formula  space group  case  theory  remark  result
non-crystalline In–Ga–Zn oxide with [In]:[Ga]:[Zn] = 1:2:1  -  O atom (neighbours Ga at 1.85 Å (which has 4 O), Ga at 1.87 Å (4 O), In at 2.14 Å (5 O)), defect-free, quenched sample 1  r2SCAN ΔSCF  not checked against measurements; a learned potential made the glass  O 1s XPS binding energy shift vs. the mean over O atoms in the defect-free film 0.65 eV
dissociation of adsorbed CH3CH2OH into adsorbed CH3CH2O and H on F-precovered Mo(110) (10.7 F atoms per nm²)  -  1.12 nm² cell  r2SCAN+rVV10//rev-vdW-DF2  not checked against measurements; the layer has a lower arrangement that the search missed  energy of reaction with all species adsorbed separately -1.24 eV
zircon-type ZrSiO4  -  Cu_i defect, with the pure elements as reservoirs  r2SCAN with HSE06 band edges  a lower state may be missing; not checked against measurements  formation energy with the Fermi level at midgap 2.83 eV; stable charge state q at midgap E_F 1 e
H2S on a-SiO2 with 4.1 F per nm²  -  coverage 0.69 per nm², intact  ωB97M-V//r2SCAN+rVV10  not checked against measurements; one small patch, and a learned potential made the glass; the surface is metastable, as it has a lower form  adsorption energy, defined as E(adsorbate/surface) − E(surface) − E(free adsorbate) -0.31 eV
interstitial Zn in amorphous Al3O3N  -  charge 0, mean over cells' lowest sites  HSE06 on r2SCAN geometries  not checked against measurements; a learned potential made the glass  solution energy referenced to the isolated Zn atom 1.13 eV
tetragonal (P42/nmc) ZrO2 co-doped with Y on 12.5% and Ti on 6.25% of the cation sites, with compensating vacancies on 3.12% of the O sites  -  stress-free, one quasi-random Zr26Y4Ti2O62 cell  DFT-LDA  the same calculation in r2SCAN+rVV10 missed its lab check; the polar phase is strongly distorted  total energy difference with respect to the polar Pca2_1 polymorph -44.3 meV per formula unit
non-crystalline In–Ga–Zn oxide with [In]:[Ga]:[Zn] = 2:3:1  -  Ga atom (bonded to 5 O; 3.11 Å from the defect) at an O vacancy holding two H (charge 0; as two H on metals; the missing O was bonded to 1 In and 2 Ga; nearest metals Ga at 1.8 Å, In at 2.1 Å, Ga at 2.5 Å, Zn at 3.3 Å and Ga at 3.4 Å)  r²SCAN  such values missed their lab check; a learned potential made the glass  quadrupole interaction constant C_Q of the ⁷¹Ga nucleus -21.3 MHz; η (EFG) 0.34
Al3Ru2  #139  -  r2SCAN + spin-orbit coupling + Boltzmann transport  the same calculation in r2SCAN missed its lab check  λ_a at 295 K, electron mean free path from (ρλ)_a/ρ_ph,a 20.9 nm; EMFP at 295 K, ∥ c (ρλ product / phonon-limited resistivity) 14.8 nm; λ_e along a (current-weighted, T = 295 K) 25.2 nm; current-weighted electron mean free path along the c axis at 295 K 14.9 nm
cubic boron nitride  -  V_N–O_N pair, in its lowest form at each charge  r²SCAN  not checked against measurements  V_rel (q = 0) -0.8 Å3; lowest (most negative or least positive) strain derivative of the formation energy among defect orientations, (001) biaxial tension, q = 0 -1 meV/%; largest (most positive or least negative) strain derivative of the formation energy among defect orientations, (001) biaxial tension, q = 0 92 meV/%; lowest slope of formation energy vs. tensile strain among defect orientations, uniaxial stress along [110], charge 0 -158 meV/%; rate of change of the formation energy with uniaxial-stress tensile strain along [110], q = 0, highest value over orientations 158 meV/%
the gas-phase ion-pair formation e⁻ + SFCl → SCl⁺ + F⁻ + e⁻  -  -  r2SCAN-D4//ωB97X-D3(BJ)  not checked against measurements  thermochemical threshold at 0 K 9.66 eV
bare Al(111)  -  O atom (bonded to 3 Al of the surface; one of 3 alike) of reacted O3 (split into 3 × O (on Al)), coverage 0.91 per nm²  r2SCAN ΔSCF on r2SCAN+rVV10 geometries  not checked against measurements; other products may be lower  O 1s core-electron binding energy shift (ΔCEBE) from O-bound O in O3 vapor, vacuum-referenced by adding the adsorbate-free surface's work function -6.55 eV; initial-state O 1s CLS vs O bonded to O in O3(g), with the adsorbate-free surface work function Φ added -2.89 eV; final-state contribution to the O 1s core-level shift relative to O bonded to O in gas-phase O3 after adding the work function of the adsorbate-free surface -3.66 eV
beta-Si3N4  P63/m  Si on N's site next to interstitial H, charge -1, spin 1/2, on the N site with 3 Si at a mean 1.74 Å, about C1 symmetry, nucleus: N with 3 Si at 1.71 to 1.77 Å, 3.26 Å from the atom with the most spin  r2SCAN on HSE06 geometries  this charge is never the stable one  ¹⁴N quadrupole coupling constant e²qQ/h -2.05 MHz; spin density integrated over the atom's Voronoi cell 0.032 electrons